{"formula": "an interstitial H2 molecule in amorphous Ga-Zn oxide (Ga:Zn = 2:1)", "xc": "HISS", "remark": "a learned potential made the glass; not checked against measurements", "spread (1σ) over sites adjacent to voids in the lowest barrier for an elementary H₂ diffusion step at charge 0 [eV]": 0.41}